Calculated properties

crystal & space group & functional & net moment [μB per atom] \\
\hline
monoclinic Ta4Fe3CoSi4 & Pm & r²SCAN+rVV10 & 0.17 \\
chalcopyrite magnesium silicon phosphide & - & HSE06 hybrid DFT & 0.00 \\
monoclinic Hf2N2Po & P2_1/m & r2SCAN meta-GGA & 0.00 \\
KW2O5 & Pnma & r2SCAN meta-GGA & 0.00 \\